Simulation summary

| formula | symmetry | case | method | remark | result |
|---|---|---|---|---|---|
| amorphous InGaZnO4 (cooled at 3 K/ps) | - | Zn atom (bonded to 4 O; 2.73 Å from the defect) at an O vacancy (charge 0; the missing O was bonded to 3 In and 1 Zn; nearest metals In at 1.4 Å, In at 2.0 Å, In at 2.7 Å, Zn at 2.7 Å and Ga at 3.1 Å) | HSE06 on r²SCAN geometries | such values missed their lab check; a learned potential made the glass; it may ionize in a larger cell | ⁶⁷Zn NQCC (C_Q) 21.4 MHz |
| 2H-WSe2 | P63/mmc | Sr on W's site, with the pure elements as reservoirs | HSE06 hybrid DFT | a hybrid suits this metal reservoir poorly; not checked against measurements | E_form at the VBM (q = 0) 3.26 eV; E_form at the VBM (q = -2) 4.57 eV |
| monoclinic HfO₂ | P2₁/c | point defect Wᵢ, charge -1, spin 1/2, about C1 symmetry, nucleus: Hf with 7 O at 2.04 to 2.23 Å, 5.24 Å from the atom with the most spin | HSE06 hybrid DFT | hardly checked against measurements for such a metal; the isotropic part lacks core polarization | ¹⁷⁷Hf principal hyperfine coupling constant (smallest in magnitude) 11.1 MHz; hafnium-177 hyperfine interaction tensor eigenvalue with the middle absolute value 11.5 MHz; largest-magnitude principal value of the ¹⁷⁷Hf hyperfine tensor 14.4 MHz |
| GaAs | - | point defect Li_Ga, charge -2, no free-carrier scattering | r²SCAN + T-matrix and Boltzmann transport | this method missed its lab check on dopants that give free carriers; the defect's scattering is probably a little low; the change in the bonds probably reaches beyond the atoms calculated | defect concentration at which κ_latt(300 K) is 10% below its defect-free value 1.1e+19 cm⁻³; defect concentration at which κ_latt(300 K) is 50% below its defect-free value 1.4e+20 cm⁻³ |
| Mg substituting for Al at the Σ3 (112)[1-10] symmetric tilt grain boundary in CsCl-type NiAl | - | 1.24 solute atoms per nm² | RPBE | not checked against measurements | E_seg at the most stable site vs. the same site type in bulk NiAl (negative if bound) -0.08 eV |
| the gas-phase ion-pair formation e⁻ + ZrCpCl2 → ZrCpCl⁺ + Cl⁻ + e⁻ | - | - | r²SCAN-D4//ωB97X-D3(BJ) | not checked against measurements | reaction threshold energy from thermochemistry at 0 K 7.96 eV |
| amorphous In-Zn-O with In:Zn = 1:3 | - | In atom (bonded to 6 O; 2.17 Å from the defect) at an O vacancy (charge 0; the missing O was bonded to 1 In and 3 Zn; nearest metals Zn at 1.8 Å, Zn at 1.8 Å, Zn at 1.8 Å, In at 2.2 Å and Zn at 3.1 Å) | r2SCAN meta-GGA | such values missed their lab check, which had only other elements; a learned potential made the glass; includes a lasting rearrangement of the glass | ¹¹⁵In quadrupole coupling C_Q (eQV_zz/h) -138 MHz; electric field gradient asymmetry parameter 0.74 |
| amorphous In-Ga-Zn oxide (In:Ga:Zn = 2:1:1) | - | O atom (bonded to 2 In and 1 Ga; 3.69 Å from the defect) at an O vacancy holding one H (charge +1; as H on metal; the missing O was bonded to 1 Ga and 2 Zn; nearest metals Ga at 1.9 Å, Zn at 2.0 Å, Zn at 2.8 Å, Zn at 3.0 Å and Zn at 3.3 Å) | HSE06 on r²SCAN geometries | such values missed their lab check; a learned potential made the glass | ¹⁷O NMR quadrupolar coupling parameter C_Q 5.10 MHz |
| Ti-doped polar orthorhombic Hf₀.₅Zr₀.₅O₂ (Pca2₁) with Ti on 6.25% of cation sites | - | (111) film at -3% biaxial strain, one quasi-random Hf15Zr15Ti2O64 cell | r²SCAN+rVV10 | - | cell volume normalised by the number of cation sites 32.03 Å³; average polar anion displacement relative to the fluorite structure 0.309 Å; average biaxial film stress σ_f (compressive negative) -13.5 GPa |
| amorphous In-Ga-Zn oxide (In:Ga:Zn = 4:2:3) | - | O atom (bonded to 2 Ga and 1 Zn; 3.20 Å from the defect) at interstitial H (charge +1; as a hydroxyl; nearest metals Zn at 2.4 Å, In at 2.5 Å, Zn at 2.6 Å, In at 2.7 Å and Ga at 3.0 Å) | LAK on r²SCAN geometries | such values missed their lab check; a learned potential made the glass | ¹⁷O NMR quadrupolar coupling parameter C_Q 5.48 MHz |
| amorphous multicomponent oxide with In, Ga and Zn cations in a mole ratio of 2:2:1 | - | O atom (neighbours Ga at 1.81 Å (which has 4 O), Ga at 1.92 Å (5 O), In at 2.18 Å (6 O)), defect-free, quenched sample 1, 1 eV broadening, energy scale calibrated to ZnO's measured peak | r²SCAN with half a core hole | such values missed their lab check; a learned potential made the glass | photon energy at which the O K-edge absorption cross section first reaches 0.25 Mb 532.31 eV; centroid energy of the O K-edge absorption spectrum between 528 and 548 eV 538.66 eV; position of the 1st of 2 absorption peaks at the O K edge 537.2 eV; O K-edge absorption peak energy (2nd of 2 peaks) 543.6 eV |
| pristine α-Al₂O₃(0001) | - | reaction Al(SCH3)* + CH3SH(g) → Al(SCH3)2* + H* (on O) at a top Al atom (originally bonded to 3 O), 1.37 nm² cell | r²SCAN+rVV10 | not checked against measurements | energy change on ligand uptake -2.15 eV |
| Ga/Cl co-substituted anatase TiO₂ with 1 Ga on the Ti sublattice and 1 Cl on the O sublattice per 8 f.u. | - | lowest arrangement found, stress-free | GGA-PBEsol | the same calculation in r2SCAN+rVV10 missed its lab check; these methods wrongly put other TiO2 phases below rutile | total energy referenced to the rutile polymorph -1.4 meV per formula unit |
| methylated amorphous SiO2 (a model of SiOCH), with 2.8 Si-CH3 and 1.4 OH per nm² | - | reaction O-H* + MoO2Cl2 → O-MoO2Cl* + HCl at a full inhibitor layer of butylphosphonic acid (bound by BuPO3H2 + OH* → PC4H10O3* + H2O; 0.7 per nm²), 1.45 nm² cell | rev-vdW-DF2//r²SCAN+rVV10 | not checked against measurements; one patch of a glass that a learned potential made; the slab may have a lower form | reaction energy to the adsorbed products, relative to the separated reactants 0.31 eV |
| ferroelectric t-BaTiO₃(001) (P4mm) between (001)-oriented gold plates with no voltage across them | - | 16 cation planes thick, ending in TiO2 below and BaO above, fcc Au strained to fit the film, abrupt single-domain model, polarized toward the top interface, reached by spontaneous reversal from the opposite polarity, planes counted from the interface that the polarization points away from | r²SCAN+rVV10 | not checked against measurements | out-of-plane component of the cation–anion relative polar displacement for cation layer 1 0.13 Å; out-of-plane component of the cation–anion relative polar displacement for cation layer 2 0.09 Å; out-of-plane component of the cation–anion relative polar displacement for cation layer 3 0.15 Å; out-of-plane component of the cation–anion relative polar displacement for cation layer 4 0.13 Å; out-of-plane component of the cation–anion relative polar displacement for cation layer 5 0.15 Å; out-of-plane component of the cation–anion relative polar displacement for cation layer 6 0.13 Å |
| Si substituting for Sc at the Σ5 (210)[001] symmetric tilt grain boundary in L1_2-Al₃Sc | - | one solute atom per 1.12 nm² | r2SCAN meta-GGA | not checked against measurements | change in Griffith work of interfacial separation per solute atom (Rice-Wang, negative if embrittling), solute kept at the site where cleavage finds it -0.28 eV; segregation-induced change in ideal work of fracture per unit area, solute staying at its as-cleaved site -0.04 J/m²; energy to transfer the solute from a substitutional site in bulk Al₃Sc to the free-surface site where cleavage leaves it -1.59 eV |